Computed values

When delafossite PtCoO₂(0001) on top of monoclinic V₂O₅(001) is calculated with r²SCAN+rVV10, the shortest interfacial contact distance is 1.92 Å and the interface dipole potential step ΔV is -1.61 eV.
When orthorhombic InPO₄(011) on top of tetragonal Si₃Ge(110) [diamond structure (100)] is calculated with r²SCAN+rVV10, the shortest interfacial contact distance is 1.73 Å and the interface dipole potential step ΔV is 0.398 eV.
We ran r²SCAN+rVV10 on P21/c HfO2(10-1) on P41212 SiO2(100) and found that its shortest interfacial contact distance is 1.63 Å and its interface dipole potential step ΔV is -5.48 eV.
We ran r²SCAN+rVV10 on 1T-PdTe₂(0001) on top of cubic BaTe(100) and found that its shortest interfacial contact distance is 3.55 Å and its interface dipole potential step ΔV is 0.985 eV.
When hexagonal Ru(0001) on top of cubic SrTiO₃(100), coincidence cell 2 is calculated with r²SCAN+rVV10, the shortest interfacial contact distance is 2.14 Å and the interface dipole potential step ΔV is 0.906 eV.
When orthorhombic Cu₃Sn(001) on top of cubic NaBr(100) is calculated with r²SCAN+rVV10, the shortest interfacial contact distance is 3.02 Å and the interface dipole potential step ΔV is 0.756 eV.
When cubic ScSb(100) on top of tetragonal BaTiO₃(100) is calculated with r²SCAN+rVV10, the shortest interfacial contact distance is 2.38 Å and the interface dipole potential step ΔV is 0.0214 eV.
We ran r²SCAN+rVV10 on δ-Ni₂Si(100) on top of cubic BAs(110) and found that its shortest interfacial contact distance is 1.88 Å and its interface dipole potential step ΔV is -0.539 eV.
We ran r²SCAN+rVV10 on Fm-3m Ni(110) on P63/mmc MoTe2(0001) and found that its shortest interfacial contact distance is 2.38 Å and its interface dipole potential step ΔV is -0.0313 eV.
We ran r²SCAN+rVV10 on cubic HfRu(110) on top of cubic CdF₂(111), coincidence cell 2 and found that its shortest interfacial contact distance is 2.10 Å and its interface dipole potential step ΔV is 0.0464 eV.
When P-31m SrSb2O6(10-12) on Ia-3 In2O3(100) is calculated with r²SCAN+rVV10, the shortest interfacial contact distance is 1.94 Å.
When fcc Ag(100) on top of cubic SrS(100) is calculated with r²SCAN+rVV10, the shortest interfacial contact distance is 2.79 Å and the interface dipole potential step ΔV is 1.54 eV.